First-principles data

PET-OMat-S (machine-learned potential) predicts that Fe<sub>2</sub>Co<sub>3</sub>Au<sub>3</sub> (Pmmm) has an atomic volume of 13.9 Å^3/atom.

PBEsol predicts that YMn3V3Ge6 (#183) has an atomic volume of 14.5 Å^3/atom.